- strontium yttrium iron oxide SrY$_{3}$Fe$_{4}$O$_{12}$ [Pm, No. 6]: r2SCAN+U elastic tensor component C$_{11}$ 294 GPa, elastic tensor component C$_{12}$ 123 GPa, elastic tensor component C$_{13}$ 138 GPa, elastic tensor component C$_{22}$ 305 GPa, elastic tensor component C$_{23}$ 122 GPa, elastic tensor component C$_{33}$ 275 GPa
- PuAl$_{4}$ intermetallic [Imma, No. 74]: r²SCAN K$_{0}$ 78 GPa
- ThIr [Cmcm]: r²SCAN R at λ = 450 nm 56 %, R at λ = 550 nm 55 %, R at λ = 633 nm 55 %, R at λ = 650 nm 55 %
- MnFe$_{3}$Sb$_{2}$(PO$_{4}$)$_{6}$ [P1, No. 1]: r2SCAN+U elastic tensor component C$_{44}$ 31.5 GPa, elastic tensor component C$_{55}$ 34.8 GPa, elastic tensor component C$_{66}$ 43.5 GPa, elastic tensor component C$_{14}$ -5.7 GPa, elastic tensor component C$_{15}$ 5.0 GPa, elastic tensor component C$_{16}$ 8.4 GPa
- orthorhombic BeSiN$_{2}$ [Pna2$_{1}$, No. 33]: r²SCAN hydrostatic pressure coefficient of the energy gap -3.7 meV/GPa, calculated band gap volume deformation potential 0.86 eV, calculated volume deformation potential of the minimum direct band gap 0.69 eV, bulk modulus (K) 236 GPa
- Sc4RhPd2Ag [R-3m]: r²SCAN spectral extent of optical hyperbolicity 0.00 eV, average interband contribution to Im(ε) in the 800–2500 nm range 27
- Sc$_{3}$Ni$_{8}$Cu intermetallic [R3m, No. 160]: r²SCAN NN Ni–Ni separation 2.36 Å, Sc–Ni nearest-neighbor distance 2.67 Å, Ni–Cu nearest-neighbor distance 2.71 Å
- sodium cerium neptunium telluride Na$_{3}$CeNp$_{2}$Te$_{6}$ [C2/m, No. 12]: r2SCAN+rVV10 Np–Te nearest-neighbor distance 3.16 Å, Ce–Te nearest-neighbor distance 3.18 Å, Na–Te nearest-neighbor distance 3.23 Å
- FeCo$_{5}$Ni$_{12}$ intermetallic [Cmmm, No. 65]: r²SCAN NN Co–Co separation 2.43 Å, NN Ni–Ni separation 2.45 Å, Fe–Ni nearest-neighbor distance 2.47 Å
- NiPd$_{2}$Sn$_{4}$ intermetallic [R$\bar{3}$m, No. 166]: r²SCAN zz component of the Ni electric-field-gradient tensor in its principal axis system -3.75 ×10²¹ V/m², asymmetry parameter of the electric field gradient at Ni 0.00, Ni quadrupolar coupling constant C$_{Q}$ (absolute value) 14.7 MHz, highest pure quadrupole resonance frequency of nickel 7.35 MHz, zz component of the Pd electric-field-gradient tensor in its principal axis system -4.13 ×10²¹ V/m², asymmetry parameter of the electric field gradient at Pd 0.00
- Ag$_{2}$GeF$_{6}$ [P2$_{1}$/c, No. 14]: r²SCAN elastic tensor component C$_{46}$ -0.5 GPa
- AgAuF5 [P-1]: r²SCAN K$_{0}$ 32 GPa
- potassium barium thorium selenide K$_{2}$BaThSe$_{4}$ [P2/m, No. 10]: r2SCAN+rVV10 occupation n_3p per K atom 6.0, K 3p-band center vs. VBM (occupied states) -13.04 eV, occupation n_5p per Ba atom 6.0, Ba 5p-band center vs. VBM (occupied states) -11.78 eV, occupation n_6d per Th atom 2.3, occupation n_5f per Th atom 0.6
- La$_{4}$NiGa$_{3}$ intermetallic [Pmm2, No. 25]: r²SCAN volumetric mass density 6.46 g cm⁻³
- potassium mercury iron chloride KHg$_{2}$FeCl$_{8}$ [P$\bar{1}$, No. 2]: r2SCAN+U+rVV10 m*$_{DOS}$ (electrons) 14 mₑ, CB effective density of states at 300 K 1.3e+21 cm⁻³, gap to the next-higher conduction band in the same spin channel 0.02 eV, m$_{h}$ 3.3 mₑ, effective hole mass for density of states calculations 5.6 mₑ, effective density of states for holes at T = 300 K 3.3e+20 cm⁻³
- SrAgGe$_{2}$O$_{6}$ [C2/c, No. 15]: r2SCAN shifted to the HSE06 gap long-wavelength refractive index 1.93, optical dielectric constant 3.72, refractive index at 589 nm 2.67, optical anisotropy Δn in the long-wavelength limit 0.195, optical birefringence at 589 nm 0.888, direct-transition absorption onset at α = 1 × 10⁴ cm⁻¹ 2.02 eV